With HSE06, with r2SCAN's spin-orbit correction, we obtain for PtI2Br2 (Cmmm) a calculated absorber band gap in the cell of 0.93 eV.

With r²SCAN, we obtain for SrBiCrTcO6 (R3) a formation energy of -2.12 eV/atom.

Calculations on triclinic YGd3K2Cl8 (P-1) with r²SCAN yield a compression modulus of 31 GPa.

Calculations on monoclinic MoAl2Se4 (C2/c) with r2SCAN+rVV10 yield a cell volume per atom of 25.0 Å³ per atom.

With r²SCAN, we obtain for triclinic TaHf2MnN5 (P-1) a highest magnetic moment on any atom of 3.70 μ_B, a volume magnetization μ0M of 0.00 T and an energy gain of the FM state over the most stable alternative spin configuration of -163 meV per magnetic atom.

With r²SCAN, we obtain for tetragonal MnMo2W2 (P4/nmm) a magnetic moment per atom of 0.00 μB/atom.

Calculations on FeB3 (C2/m) with r²SCAN yield a density of 4.73 g/cm^3, a signed distance to the hull of all other phases (positive above) of 136 meV atom⁻¹, an energy of cohesion of 5.81 eV/atom and a DOS at EF of 0.16 per eV per atom.

Calculations on a (111)-oriented cubic Co6TaTi surface (Fm-3m) with r²SCAN yield a specific surface energy of 2.47 J/m^2.